Q: What does DD-r²SCANH give for MgSiF6 (space group P312)?
A: The calculated energy gap is 14.92 eV.

Task: estimate the HSE06 result for PbCdO₂F₂ (space group Fdd2).
Answer: calculated energy gap 1.15 eV

Q: What does r²SCANh give for CaMg2Bi2 (space group P-3m1)?
A: The calculated energy gap is 1.49 eV.

Q: What does HSE06 give for Na4TeO5 (space group P-1)?
A: The calculated energy gap is 4.03 eV.